When Ge2VO6 in P42/mnm is calculated with r2SCAN+U, the magnetic moment is 0.0 μB per atom.
When rhombohedral CaAl2As2 in R-3m, #166 is calculated with HSE06+D3, the magnetic moment is 0.0 μB per atom.
When orthorhombic ZnTi6N4 in Cmcm, #63 is calculated with DFT (r2SCAN), the magnetic moment is 0.0 μB per atom.
When orthorhombic Na3W2O7 in Cmc21, #36 is calculated with DFT (PBEsol), the magnetic moment is 0.0 μB per atom.